Calculated properties

- ZrF₄(100) in the β phase, reaction Zr(acnac)* + 3 F* → Zr vacancy + ZrF3(acnac)(g) (acnac = 4-iminopent-2-en-2-olate) at a top Zr atom (originally bonded to 6 F), surface unit cell of 1.54 nm²: HSE06-D3(BJ)//r2SCAN+rVV10 (remark: not checked against measurements) E_des of the etch product 3.95 eV